Simulation summary

According to r2SCAN, Mo2Si3C5 (R3m) (ε_[0001] = -1.5%, uniaxial) has an electronic density of states near the Fermi level (within about 0.2 eV) of 0.301 states/eV per atom, an elastic strain energy of 3.487 meV atom⁻¹ and a σ_uniaxial (tensile > 0) of -6.505 GPa.